gallium nitride (GaN), Al-Fe pair (Al_Ga–Fe_Ga), charge 0, spin 5/2, about C1 symmetry, nucleus: Ga with 4 N at 1.94 to 1.95 Å, 3.18 Å from the atom with the most spin, the lower in isotropic coupling's size of 2 such by r2SCAN on HSE06 geometries (remark: the isotropic part lacks core polarization; in a test radical the isotropic part was over 25% off the all-electron value) → isotropic ⁶⁹Ga hyperfine coupling a 7.12 MHz, axial ⁶⁹Ga hyperfine coupling b (A∥ = a + 2b) 1.05 MHz
beta-Ga2O3 [C2/m], Re on Ga's site, charge +2, spin 1, on the Ga site with 6 O at a mean 2.00 Å, about C1 symmetry, nucleus: Ga with 4 O at 1.81 to 1.90 Å, 3.42 Å from the atom with the most spin by r2SCAN on HSE06 geometries (remark: the isotropic part lacks core polarization; in a test radical the isotropic part was over 25% off the all-electron value) → isotropic ⁶⁹Ga hyperfine coupling a 22.8 MHz, axial ⁶⁹Ga hyperfine coupling b (A∥ = a + 2b) 1.78 MHz